PBEsol run on B-doped wurtzite Al₀.₆₇Sc₀.₃₃N with B on 16.7% of cation sites, stress-free, Al₂₄Sc₁₆B₈N₄₈ SQS supercell, one configuration (remark: the same calculation in r2SCAN+rVV10 missed its lab check) finished: ε∞,⊥ = 5.81, optical dielectric constant along the c-axis = 5.97
r²SCAN run on Zn/O co-substituted wurtzite Al₀.₇₅Sc₀.₂₅N (2.08% of cation sites Zn, 2.08% of anion sites O), stress-free, Al₃₅Sc₁₂ZnN₄₇O SQS supercell, one configuration (remark: the same calculation in r2SCAN+rVV10 missed its lab check) finished: ε∞,⊥ = 4.78, optical dielectric constant along the c-axis = 4.97
LDA run on AlN (wurtzite), Zn content 16.7% and Zr content 16.7% of cation sites, (0001) film, εxx = εyy = +2%, single SQS cell (Al₃₂Zn₈Zr₈N₄₈) (remark: the same calculation in r2SCAN+rVV10 missed its lab check) finished: ε∞,⊥ = 5.71, optical dielectric constant along the c-axis = 5.94
LDA run on AlN (wurtzite), Mg content 16.7% and Si content 16.7% of cation sites, stress-free, Al₃₂Mg₈Si₈N₄₈ SQS supercell, one configuration (remark: the same calculation in r2SCAN+rVV10 missed its lab check) finished: ε∞,⊥ = 4.51, optical dielectric constant along the c-axis = 4.73
r2SCAN+rVV10 run on AlN:P (wurtzite, 2.08% of anion sites substituted), Al₄₈PN₄₇ supercell, zero stress (remark: this method missed its lab check) finished: ε∞,⊥ = 4.29, optical dielectric constant along the c-axis = 4.50
PBEsol run on GaN (wurtzite), Mg content 8.33% and Si content 8.33% of cation sites, (0001) film, εxx = εyy = 0%, single SQS cell (Ga₄₀Mg₄Si₄N₄₈) (remark: the same calculation in r2SCAN+rVV10 missed its lab check) finished: ε∞,⊥ = 5.66, optical dielectric constant along the c-axis = 5.86
LDA run on Nd-doped wurtzite AlN with Nd on 16.7% of cation sites, stress-free, Al₄₀Nd₈N₄₈ SQS supercell, one configuration (remark: the same calculation in r2SCAN+rVV10 missed its lab check) finished: ε∞,⊥ = 5.42, optical dielectric constant along the c-axis = 5.53
LDA run on AlN (wurtzite), Ca content 8.33% and Sn content 8.33% of cation sites, stress-free, Al₄₀Ca₄Sn₄N₄₈ SQS supercell, one configuration (remark: the same calculation in r2SCAN+rVV10 missed its lab check) finished: ε∞,⊥ = 4.88, optical dielectric constant along the c-axis = 5.12
r2SCAN+rVV10 run on Al₀.₆₇Sc₀.₃₃N:P (wurtzite, 4.17% of anion sites substituted), stress-free, Al₃₂Sc₁₆P₂N₄₆ SQS supercell, one configuration (remark: this method missed its lab check) finished: ε∞,⊥ = 5.17, optical dielectric constant along the c-axis = 5.54
HSE06 run on Mg/O co-substituted wurtzite AlN (4.17% of cation sites Mg, 4.17% of anion sites O), stress-free, Al₄₆Mg₂N₄₆O₂ SQS supercell, one configuration (remark: the same calculation in r2SCAN+rVV10 missed its lab check) finished: ε∞,⊥ = 4.08, optical dielectric constant along the c-axis = 4.25
LDA run on Sr-doped wurtzite Zn₀.₆₇Mg₀.₃₃O with Sr on 4.17% of cation sites, stress-free, Zn₃₀Mg₁₆Sr₂O₄₈ SQS supercell, one configuration (remark: the same calculation in r2SCAN+rVV10 missed its lab check) finished: ε∞,⊥ = 3.98, optical dielectric constant along the c-axis = 4.06
PBEsol run on wz-Al₀.₇₅Sc₀.₂₅N with O impurities on 6.25% of anion lattice sites, compensated by vacancies on 2.08% of cation lattice sites, (0001) film, εxx = εyy = +3%, single SQS cell (Al₃₅Sc₁₂N₄₅O₃) (remark: the same calculation in r2SCAN+rVV10 missed its lab check) finished: ε∞,⊥ = 5.13, optical dielectric constant along the c-axis = 5.38
r2SCAN+rVV10 run on wurtzite AlN with Mg on 4.17% of the cation sites and V on 2.08% of the cation sites, stress-free, one quasi-random Al45Mg2VN48 cell (remark: this method missed its lab check) finished: ε∞,⊥ = 4.38, optical dielectric constant along the c-axis = 4.62
r2SCAN+rVV10 run on AlN (wurtzite), Mg content 8.33% and Hf content 8.33% of cation sites, (0001) film, εxx = εyy = +3%, single SQS cell (Al₄₀Mg₄Hf₄N₄₈) (remark: this method missed its lab check) finished: ε∞,⊥ = 4.56, optical dielectric constant along the c-axis = 4.80
r²SCAN run on GaN (wurtzite), Mg content 25% and W content 8.33% of cation sites, stress-free, Ga₃₂Mg₁₂W₄N₄₈ SQS supercell, one configuration (remark: the same calculation in r2SCAN+rVV10 missed its lab check) finished: ε∞,⊥ = 5.72, optical dielectric constant along the c-axis = 5.91
HSE06 run on wurtzite AlN with Zn on 8.33% of the cation sites and Sn on 8.33% of the cation sites, stress-free, one quasi-random Al40Zn4Sn4N48 cell (remark: the same calculation in r2SCAN+rVV10 missed its lab check) finished: ε∞,⊥ = 4.43, optical dielectric constant along the c-axis = 4.65
LDA run on Mg-doped wurtzite ZnO with Mg on 75% of cation sites, stress-free, Mg₃₆Zn₁₂O₄₈ SQS supercell, one configuration (remark: the same calculation in r2SCAN+rVV10 missed its lab check) finished: ε∞,⊥ = 3.30, optical dielectric constant along the c-axis = 3.39
r2SCAN+rVV10 run on AlN (wurtzite), B content 16.7% and Lu content 16.7% of cation sites, stress-free, Al₃₂B₈Lu₈N₄₈ SQS supercell, one configuration (remark: this method missed its lab check) finished: ε∞,⊥ = 4.87, optical dielectric constant along the c-axis = 4.99
PBEsol run on Y-doped wurtzite GaN with Y on 33.3% of cation sites, (0001) film, εxx = εyy = -1%, single SQS cell (Ga₃₂Y₁₆N₄₈) (remark: the same calculation in r2SCAN+rVV10 missed its lab check) finished: ε∞,⊥ = 6.54, optical dielectric constant along the c-axis = 6.63
LDA run on wurtzite AlN with Lu on 33.3% of the cation sites, (0001) film at +2% biaxial strain, one quasi-random Al32Lu16N48 cell (remark: the same calculation in r2SCAN+rVV10 missed its lab check) finished: ε∞,⊥ = 5.46, optical dielectric constant along the c-axis = 5.72
HSE06 run on wurtzite GaN with In on 41.7% of the cation sites, stress-free, one quasi-random Ga28In20N48 cell (remark: the same calculation in r2SCAN+rVV10 missed its lab check) finished: ε∞,⊥ = 5.73, optical dielectric constant along the c-axis = 5.91
r²SCAN run on Sc-doped wurtzite AlN with Sc on 8.33% of cation sites, (0001) film, εxx = εyy = +3%, single SQS cell (Al₄₄Sc₄N₄₈) (remark: the same calculation in r2SCAN+rVV10 missed its lab check) finished: ε∞,⊥ = 4.46, optical dielectric constant along the c-axis = 4.64
HSE06 run on AlN (wurtzite), Ca content 8.33% and Zr content 8.33% of cation sites, stress-free, Al₄₀Ca₄Zr₄N₄₈ SQS supercell, one configuration (remark: the same calculation in r2SCAN+rVV10 missed its lab check) finished: ε∞,⊥ = 4.52, optical dielectric constant along the c-axis = 4.72
PBEsol run on wurtzite Zn₀.₆₇Mg₀.₃₃O doped with La (8.33% of cation sites), charge-compensated by cation vacancies (4.17% of cation sites), stress-free, Zn₂₆Mg₁₆La₄O₄₈ SQS supercell, one configuration (remark: the same calculation in r2SCAN+rVV10 missed its lab check) finished: ε∞,⊥ = 4.06, optical dielectric constant along the c-axis = 4.17
LDA run on wurtzite Al0.67Sc0.33N with La on 8.33% of the cation sites, stress-free, one quasi-random Al28Sc16La4N48 cell (remark: the same calculation in r2SCAN+rVV10 missed its lab check) finished: ε∞,⊥ = 5.96, optical dielectric constant along the c-axis = 6.11
HSE06 run on wurtzite Al₀.₆₇Sc₀.₃₃N with Zn on 18.8% of the cation sites and compensating vacancies on 6.25% of the N sites, stress-free, Al₂₃Sc₁₆Zn₉N₄₅ SQS supercell, one configuration (remark: the same calculation in r2SCAN+rVV10 missed its lab check) finished: ε∞,⊥ = 4.88, optical dielectric constant along the c-axis = 5.18
r²SCAN run on wurtzite AlN with Sc on 41.7% of the cation sites, with the dopants confined to every second basal plane, stress-free, Al28Sc20N48 cell (remark: the same calculation in r2SCAN+rVV10 missed its lab check) finished: ε∞,⊥ = 5.22, optical dielectric constant along the c-axis = 5.24
LDA run on wurtzite AlN doped with Zr (6.25% of cation sites), charge-compensated by cation vacancies (2.08% of cation sites), (0001) film, εxx = εyy = -3%, single SQS cell (Al₄₄Zr₃N₄₈) (remark: the same calculation in r2SCAN+rVV10 missed its lab check) finished: ε∞,⊥ = 4.72, optical dielectric constant along the c-axis = 5.02
LDA run on AlN (wurtzite), Zn content 12.5% and Mo content 4.17% of cation sites, stress-free, Al₄₀Zn₆Mo₂N₄₈ SQS supercell, one configuration (remark: the same calculation in r2SCAN+rVV10 missed its lab check; the gap is narrow, which makes responses unsure) finished: ε∞,⊥ = 5.48, optical dielectric constant along the c-axis = 6.11
LDA run on B-doped wurtzite AlN with B on 16.7% of cation sites, (0001) film, εxx = εyy = 0%, single SQS cell (Al₄₀B₈N₄₈) (remark: the same calculation in r2SCAN+rVV10 missed its lab check) finished: ε∞,⊥ = 4.60, optical dielectric constant along the c-axis = 4.80
PBEsol run on wurtzite AlN with Mg and Zr substituting for 25% and 25% of all cations, respectively, and successively filling neighboring (0001) planes, Al₂₄Mg₁₂Zr₁₂N₄₈ supercell, zero stress (remark: the same calculation in r2SCAN+rVV10 missed its lab check) finished: ε∞,⊥ = 5.85, optical dielectric constant along the c-axis = 5.84
r2SCAN+rVV10 run on wurtzite AlN with Gd on 8.33% of the cation sites, (0001) film at 0% biaxial strain, one quasi-random Al44Gd4N48 cell (remark: this method missed its lab check) finished: ε∞,⊥ = 4.53, optical dielectric constant along the c-axis = 4.69